Calculated properties

rev-vdW-DF2 gives CO adsorbed on Rh(111) precovered with 4.0 O per nm² (1.01 nm² cell) (remark: the search may have missed a lower arrangement of the layer) a shortest bond from adsorbate C to surface Rh of 1.84 Å and a C-O bond length within the adsorbate of 1.15 Å.
LAK + Landauer transport predicts that the Σ3 (110) twist grain boundary in bcc Nb (remark: the same calculation in r2SCAN missed its lab check) has a specific resistance of 0.487 fΩ m², a mean electron reflection probability of 47.3 % and a Landauer conductance per area of 0.9721 ×10¹⁵ S/m².
HSE06 predicts that a-In-Ga-Zn-O (In:Ga:Zn = 3:1:2) containing an O_i defect (site whose relaxed q = 0 state is a peroxy group, bonds in Å: first O to Ga 1.86 and In 2.27, second O to Zn 2.02 and In 2.32) (remark: a learned potential made the glass; not checked against measurements, and a related check on crystals missed; a single hole may be bound too weakly; one site in one model) has an effective correlation energy U of -0.95 eV.
HSE06 gives a substitutional Fe impurity at the Zr site (Fe_{Zr}) in monoclinic zirconium oxide [P2₁/c, #14] (charge -1, spin 5/2, about C1 symmetry, nucleus: O with 2 Zr at 2.03 to 2.04 Å and 1 Fe at 2.05 Å, 2.05 Å from the atom with the most spin) an isotropic ¹⁷O hyperfine coupling a of -11.3 MHz, an axial ¹⁷O hyperfine coupling b (A∥ = a + 2b) of -3.54 MHz, a quadrupole coupling eQVzz/h of ¹⁷O of -1.15 MHz, a field-gradient asymmetry η of 0.58, a net spin on the atom (in its Voronoi cell) of 0.121 electrons and a net s spin on the atom (in its PAW sphere) of 0.007 electrons.